formula & symmetry & system & method & remark & result \\
\hline
monoclinic As4 Hg3 O8 & P21/c, No. 14 & - & Meep, on r2SCAN+rVV10 with the gap of HSE06 & - & wire-grid extinction ratio at 193 nm 42.6 dB; wire-grid transmittance at 193 nm 29 % \\
CsBaP & Pbcn & - & HSE & - & calculated band gap 1.96 eV \\
tetragonal Ba1 Ge1 Li2 Se4 & I-42m, No. 121 & temperature: 300, bands: hse06, carriers: holes, doping: 19 & AMSET (r2SCAN's bands fitted to HSE06's, with spin-orbit coupling) & - & Seebeck coefficient with 10¹⁹ holes per cm³ at 300 K by AMSET 257 μV/K; peak power factor with holes at 300 K by AMSET 5.4 μW/(cm K²); peak power factor with holes at 300 K by AMSET along the best axis 6.3 μW/(cm K²); ratio of the best axis's peak power factor with holes at 300 K by AMSET to the worst axis's at that doping 1.8; peak figure of merit with holes at 300 K for an assumed lattice 0.14 \\
monoclinic ordered Li3HfZr2.5Ti0.5Ni4In3Pb & Cm, No. 8 & - & HSE & - & calculated least direct gap 0.65 eV; density 8.44 g/cm³; energy above competing phases 43 meV/atom \\
V3B7 & C2/m & - & r²SCAN & - & volume 8.0 Å³ per atom \\
tetragonal Cr1 O6 V1 W1 & P42nm, No. 102 & - & r2SCAN+U & - & magnetic moment 0.00 μB per atom \\
triclinic Li6 O30 Sb5 Ta5 Zn2 & P1, No. 1 & - & r²SCAN & - & bulk modulus 150 GPa \\
orthorhombic Sc1 Zr2 & Cmcm, No. 63 & - & r²SCAN & - & density 5.31 g/cm³; energy above competing phases 8 meV/atom; cohesive energy 5.14 eV/atom; states at Fermi level 0.82 per eV per atom \\
r-boron nitride & - & carriers: holes & a model fitted to full electron-phonon transport (PBEsol, on bands fitted to HSE06's) & not converged & best power factor with holes, as a mean over directions, by a model fitted to full matrix elements 170 μW/(cm K²) \\
LiSi6C6 & P3m1 & temperature: 300 & r²SCAN & - & mean lattice thermal conductivity with one isotope of each element at 300 K by the Boltzmann equation in r2SCAN 99.14 W/(m K); share of the heat-carrying phonons' scattering that is by four-phonon collisions at 300 K by the Boltzmann equation in r2SCAN 7.6 %; free path beyond which half of the heat is carried at 300 K by the Boltzmann equation in r2SCAN 85.6 nm \\
Ca3LaO4 & R-3m & - & r²SCAN & - & width of the clear window above the lowest plasmon 0.17 eV; width of the hyperbolic range of photon energy 1.22 eV; chroma C* 35; lightness L* 49; redness a* -10; yellowness b* 34 \\
orthorhombic Sc3 Se4 & Cmmm, No. 65 & - & r²SCAN & - & width of the clear window above the lowest plasmon 0.02 eV; width of the hyperbolic range of photon energy 0.03 eV; chroma C* 9; lightness L* 59; redness a* -5; yellowness b* -8 \\
rhombohedral Bi6 Ir7 Pt1 S7 Sb3 & R3, No. 146 & - & r2SCAN+rVV10 & - & bulk modulus 140 GPa \\
monoclinic Fe2 Se3 V1 & P21/m, No. 11 & - & Boltzmann equation in r2SCAN+rVV10 & without scattering by spins & ratio of the best direction's lattice thermal conductivity to the worst's at 300 K by the Boltzmann equation in r2SCAN 6.64; lattice thermal conductivity in its worst direction at 300 K by the Boltzmann equation in r2SCAN 1.29 W/(m K); mean lattice thermal conductivity in r2SCAN with dispersion forces at 300 K 5.7 W/(m K) \\
CsMoOBr2F3 & C2/m & - & rev-vdW-DF2 & - & volume 24.9 Å³ per atom \\
tetragonal Al10 P7 Si2 & I-4m2, No. 119 & - & r²SCAN & - & width of the hyperbolic range of photon energy 0.39 eV; chroma C* 9; lightness L* 63; redness a* 4; yellowness b* -8; least plasma energy over polarisations 0.13 eV \\
tetragonal Ga1 Mn1 Si1 & I4/mmm, No. 139 & - & r²SCAN & - & resistivity at 300 K of a square wire 8 nm wide in r2SCAN, with any correction for spin-orbit coupling 43.5 μΩ cm; Drude lifetime of the electrons at 300 K in r2SCAN, with any correction for spin-orbit coupling 12.5 fs; phonon-limited resistivity at 77 K by Ziman's formula in r2SCAN, with any correction for spin-orbit coupling 4.81 μΩ cm; plasma energy in r2SCAN, with any correction for spin-orbit coupling 3.19 eV; rise of the phonon-limited resistivity with temperature at 300 K 0.384 % per K; ratio of the highest to the lowest resistivity by direction in r2SCAN, with any correction for spin-orbit coupling 6.50 \\
hexagonal La1 O6 Ru1 Ti1 & P6322, No. 182 & - & r2SCAN+U & - & bulk modulus 150 GPa \\
tetragonal Co1 Ni4 Si8 Zn2 & I-4m2, No. 119 & spin-orbit: if heavy & linear response in r2SCAN & - & electron-phonon coupling λ 0.38 \\
monoclinic ordered Sn0.5Ge0.5Se0.25S0.75 & Pm, No. 6 & - & r²SCAN & - & density-of-states mass of the electrons 0.82 mₑ; density-of-states mass of the holes 0.85 mₑ; electrons' least distance to the next band, among the states near their edge 0.01 eV; electron mass in the lightest direction 0.19 mₑ; electron mass in the heaviest direction 0.50 mₑ; distance from the electrons' edge to the other spin's 0.00 eV \\
Ag2HgTiS4 & Pmn21 & (010) surface & r2SCAN+rVV10 & - & ionization energy 5.92 eV \\
rhombohedral Ca1 Hg1 O2 & R-3m, No. 166 & - & r²SCAN & - & density 6.56 g/cm³; energy above competing phases -110 meV/atom; cohesive energy 3.98 eV/atom \\
tetragonal B1 Be1 Ga1 Se4 & I-4, No. 82 & temperature: 300 & Boltzmann equation in PET-MAD, on a structure that the potential relaxed and DFT didn't & - & mean lattice thermal conductivity at 300 K by the Boltzmann equation in a learned potential 15.04 W/(m K); lattice thermal conductivity in its best direction at 300 K by the Boltzmann equation in a learned potential 18.06 W/(m K); lattice thermal conductivity in its worst direction at 300 K by the Boltzmann equation in a learned potential 13.53 W/(m K); ratio of the best direction's lattice thermal conductivity to the worst's at 300 K by the Boltzmann equation in a learned potential 1.33; mean lattice thermal conductivity with one isotope of each element at 300 K by the Boltzmann equation in a learned potential 15.87 W/(m K); mean width of the phonons, as a share of their frequency, at 300 K by the Boltzmann equation in a learned potential 0.54 % \\
HgCdBr4 & R-3m & - & r2SCAN+rVV10 & - & volume 29.1 Å³ per atom \\